Computed values

compound	symmetry	system	method	result	observed
Ir2P	Fm-3m	Co substituting for Ir, 1 in 16	DFT (PBE)	unit-cell parameter a 5.569 Å; average bond length at the dopant site (4 nearest neighbors) 2.377 Å; ΔV_atom/V_atom -1.099 %	-
Ga2AlAs2Sb	P3m1, #156	Fe incorporated on the Ga sublattice (Fe_{Ga}) (next to 1 As and 3 Sb), 1-in-8 replacement	DFT (PBE)	unit-cell parameter a 4.132 Å; c-axis lattice parameter 10.33 Å; average bond length at the dopant site (4 nearest neighbors) 2.492 Å; ΔV_atom/V_atom -1.541 %	-
LiCdSn	P63/mmc, #194	-	DFT (PBEsol)	unit-cell parameter a 4.825 Å; c-axis lattice parameter 6.491 Å	-
PbB2SiO6	R-3, #148	-	DFT (PBE)	unit-cell parameter a 4.744 Å; c-axis lattice parameter 16.50 Å	-
MgCdZnS3	P3m1, #156	-	DFT (PBEsol)	unit-cell parameter a 3.676 Å; c-axis lattice parameter 9.023 Å	-
WMoTe4	P-6m2	Bi substituting for Te (next to 3 W), 25% Bi	rev-vdW-DF2	unit-cell parameter a 3.470 Å; c-axis lattice parameter 14.62 Å; average bond length at the dopant site (3 nearest neighbors) 2.960 Å; ΔV_atom/V_atom 0.051 %	-
AlB2-type yttrium disilicide	-	Hf incorporated on the Y sublattice (Hf_{Y}), 1-in-12 replacement	r2SCAN meta-GGA	unit-cell parameter a 4.060 Å; c-axis lattice parameter 3.946 Å; average bond length at the dopant site (12 nearest neighbors) 3.004 Å; ΔV_atom/V_atom -1.504 %	-
Mg2SSe	R-3m	-	DFT (PBEsol)	unit-cell parameter a 3.758 Å; c-axis lattice parameter 36.81 Å	-
Pb2ZrTiO6	Amm2	-	DFT (PBE)	unit-cell parameter a 4.027 Å; b-axis length 8.028 Å; c-axis lattice parameter 8.878 Å	-
Sc2ZnSnO6	R3, #146	-	DFT (PBEsol)	unit-cell parameter a 5.305 Å; c-axis lattice parameter 14.24 Å	-
InAlO3	P63/mmc, #194	Mg incorporated on the Al sublattice (Mg_{Al}), 1-in-6 replacement	DFT (PBE)	unit-cell parameter a 3.307 Å; c-axis lattice parameter 12.11 Å; average bond length at the dopant site (5 nearest neighbors) 2.061 Å; ΔV_atom/V_atom 2.059 %	-
HfZr2CN2	I4mm, #107	Mo incorporated on the Hf sublattice (Mo_{Hf}), 1-in-5 replacement	DFT (PBE)	unit-cell parameter a 3.250 Å; c-axis lattice parameter 13.85 Å; average bond length at the dopant site (6 nearest neighbors) 2.329 Å; ΔV_atom/V_atom -0.806 %	-
RuIrO4	P-421m, #113	Bi incorporated on the Ru sublattice (Bi_{Ru}), 1-in-4 replacement	r2SCAN meta-GGA	unit-cell parameter a 4.561 Å; c-axis lattice parameter 6.386 Å; average bond length at the dopant site (6 nearest neighbors) 2.127 Å; ΔV_atom/V_atom 4.535 %	-
cubic boron arsenide	-	-	DFT (PBE)	unit-cell parameter a 4.817 Å; ρ 5.096 g/cm3; mean nearest-neighbour (NN) spacing 2.086 Å; average distance d_avg from B to the 4 nearest atoms 2.086 Å	a = 4.78 Å (zincblende, 298 K), density 5.22 g/cm³ (zincblende, 300 K)
RbInTe2	I4/mcm, #140	-	r2SCAN meta-GGA	unit-cell parameter a 8.963 Å; c-axis lattice parameter 7.461 Å; ρ 5.048 g/cm3; mean nearest-neighbour (NN) spacing 3.060 Å; min. internuclear distance 2.837 Å	-
Be3Cu	C2/m, #12	-	DFT-LDA	unit-cell parameter a 7.855 Å; b-axis length 2.663 Å; c-axis lattice parameter 7.111 Å; ρ 4.471 g/cm3; mean nearest-neighbour (NN) spacing 2.192 Å; angle β between the conventional lattice vectors a and c 115.2 degrees	-
Ge2SbAlTe5	P3m1, #156	Zn incorporated on the Al sublattice (Zn_{Al}), 1-in-4 replacement	rVV10	unit-cell parameter a 4.260 Å; c-axis lattice parameter 17.18 Å; average bond length at the dopant site (6 nearest neighbors) 3.167 Å; ΔV_atom/V_atom 0.554 %	-
Al4Se3S	P3m1	-	PBE+D3(BJ)	unit-cell parameter a 3.684 Å; c-axis lattice parameter 16.12 Å	-
Bi2CdS4	I-42d, #122	-	DFT (PBE)	unit-cell parameter a 9.575 Å; c-axis lattice parameter 8.266 Å; ρ 5.772 g/cm3; mean nearest-neighbour (NN) spacing 2.633 Å; average distance d_avg from Cd to the 4 nearest atoms 2.599 Å	-
SnGeSSe	Pmn21, #31	-	rev-vdW-DF2	unit-cell parameter a 3.946 Å; b-axis length 11.22 Å; c-axis lattice parameter 4.347 Å	-
In5GaTe2Se4	Cm, #8	-	PBE+D3(BJ)	unit-cell parameter a 16.93 Å; b-axis length 4.089 Å; c-axis lattice parameter 12.62 Å; ρ 5.544 g/cm3; mean nearest-neighbour (NN) spacing 2.665 Å; angle β between the conventional lattice vectors a and c 123.6 degrees	-
TiSiO4	P321	B substituting for Si, 1 in 6	DFT (PBEsol)	unit-cell parameter a 5.169 Å; c-axis lattice parameter 9.201 Å; average bond length at the dopant site (4 nearest neighbors) 1.456 Å; ΔV_atom/V_atom -5.392 %	-
rock-salt tantalum carbide	-	N incorporated on the C sublattice (N_{C}), 1-in-16 replacement	DFT (PBE)	unit-cell parameter a 4.472 Å; average bond length at the dopant site (6 nearest neighbors) 2.302 Å; ΔV_atom/V_atom -0.144 %	-
Ga2S2Te	I41md, #109	Sn incorporated on the Ga sublattice (Sn_{Ga}), 1-in-12 replacement	DFT (PBEsol)	unit-cell parameter a 7.100 Å; c-axis lattice parameter 10.27 Å; average bond length at the dopant site (4 nearest neighbors) 2.678 Å; ΔV_atom/V_atom 1.530 %	-